DFT results

1. trigonal cesium hexafluoroplatinate(IV) in P-3m1: PBE mass density 5.198 g/cm^3, average distance from each atom to its closest neighbor 2.247 Å, lattice parameter a 6.350 Å, lattice parameter c 5.260 Å, ⟨d⟩ from the Cs site to its 12 NNs 3.263 Å [observed: a = 6.22, c = 5.01 Å (trigonal)]
2. L10 CoPd: PBEsol mass density 10.77 g/cm^3, average distance from each atom to its closest neighbor 2.619 Å, lattice parameter a 2.629 Å, lattice parameter c 3.690 Å, ⟨d⟩ from the Co site to its 12 NNs 2.622 Å
3. tetragonal Ba3Zr2O7 in I4/mmm: PBEsol mass density 6.139 g/cm^3, average distance from each atom to its closest neighbor 2.257 Å, lattice parameter a 4.189 Å, lattice parameter c 21.78 Å, mean radius of the first coordination shell around the oxygen site 2.097 Å
4. tetragonal lead hafnate in P4mm: PBEsol mass density 10.28 g/cm^3, average distance from each atom to its closest neighbor 2.134 Å, lattice parameter a 4.098 Å, lattice parameter c 4.172 Å, ⟨d⟩ from the Hf site to its 5 NNs 2.048 Å
5. monoclinic TaNbGe2Si2 in Cm: PBEsol mass density 8.662 g/cm^3, average distance from each atom to its closest neighbor 2.686 Å, lattice parameter a 8.946 Å, unit cell dimension b 3.308 Å, lattice parameter c 6.627 Å, lattice angle β of the conventional cell 111.7 °
6. orthorhombic In3Pb in Cmmm: PBEsol mass density 8.550 g/cm^3, average distance from each atom to its closest neighbor 3.268 Å, lattice parameter a 4.614 Å, unit cell dimension b 4.926 Å, lattice parameter c 9.426 Å, ⟨d⟩ from the Pb site to its 12 NNs 3.401 Å
7. δ-tantalum nitride in Fm-3m: PBEsol mass density 15.48 g/cm^3, average distance from each atom to its closest neighbor 2.187 Å, lattice parameter a 4.373 Å, d_min(Ta–any atom) 2.187 Å [observed: density = 15.6 g/cm³ (δ, fcc), a = 4.336 Å (δ, fcc)]
8. monoclinic Pb6HgZnS8 in P2/m: PBE mass density 6.836 g/cm^3, average distance from each atom to its closest neighbor 2.653 Å, lattice parameter a 7.366 Å, unit cell dimension b 4.296 Å, lattice parameter c 13.90 Å, lattice angle β of the conventional cell 102.9 °
9. Li2VNbO6 in Amm2: PBEsol mass density 3.240 g/cm^3, average distance from each atom to its closest neighbor 1.816 Å, lattice parameter a 5.431 Å, unit cell dimension b 6.422 Å, lattice parameter c 7.458 Å, ⟨d⟩ from the V site to its 5 NNs 1.817 Å
10. wurtzite AlSb in P63mc: PBE mass density 4.083 g/cm^3, average distance from each atom to its closest neighbor 2.696 Å, lattice parameter a 4.394 Å, lattice parameter c 7.235 Å, ⟨d⟩ from the Sb site to its 4 NNs 2.698 Å [observed: AlSb (zincblende, F-43m): density = 4.22 g/cm³]
11. orthorhombic hafnium titanate in Cmmm: PBE mass density 6.881 g/cm^3, average distance from each atom to its closest neighbor 2.002 Å, lattice parameter a 6.682 Å, unit cell dimension b 6.737 Å, lattice parameter c 3.113 Å, d_min(Ti–any atom) 1.979 Å [observed: HfTiO4 (Pbcn): density = 7.21 g/cm³]
12. In2NP in P3m1: PBE mass density 5.431 g/cm^3, average distance from each atom to its closest neighbor 2.296 Å, lattice parameter a 3.878 Å, lattice parameter c 6.447 Å, mean radius of the first coordination shell around the indium site 2.344 Å